1. AgAu6Bi [#123]: r²SCAN mean Bader charge (Ag) 0.31 e, mean Bader charge (Au) -0.18 e, mean Bader charge (Bi) 0.76 e
2. BaMg2InGa [#107]: r²SCAN mean Bader charge (Ba) 1.20 e, mean Bader charge (Mg) 1.30 e, mean Bader charge (In) -1.78 e, mean Bader charge (Ga) -2.01 e
3. Mg3Ag2Au2 [#12]: r²SCAN mean Bader charge (Mg) 1.58 e, mean Bader charge (Ag) -0.69 e, mean Bader charge (Au) -1.69 e
4. Cs2RbBr3 [#164]: r²SCAN+rVV10 mean Bader charge (Cs) 0.83 e, mean Bader charge (Rb) 0.84 e, mean Bader charge (Br) -0.84 e
5. Mn2Fe3V(PO4)6 [#146]: r²SCAN+U mean Bader charge (Mn) 1.64 e, mean Bader charge (Fe) 2.07 e, mean Bader charge (V) 2.46 e, mean Bader charge (P) 3.90 e, mean Bader charge (O) -1.47 e
6. Ba3MgGa [Cmcm]: r²SCAN+rVV10 mean Bader charge (Ba) 0.82 e, mean Bader charge (Mg) -0.81 e, mean Bader charge (Ga) -1.66 e
7. Ca5AuGa4 [#123]: r²SCAN mean Bader charge (Ca) 1.32 e, mean Bader charge (Au) -1.47 e, mean Bader charge (Ga) -1.28 e
8. NbAuAl [#187]: r²SCAN mean Bader charge (Nb) 0.98 e, mean Bader charge (Au) -2.20 e, mean Bader charge (Al) 1.22 e